Calculated properties

Crystal & Symmetry & Theory & Remark & LaCO$_{3}$F–LaSiO$_{3}$F mixing energy (P-62m endmembers as reference) [meV per atom] \\
\hline
La3Si2CO9F3 & Amm2 & HSE06 & doubtful: it includes the strain energy of another functional's geometry & 6.466 \\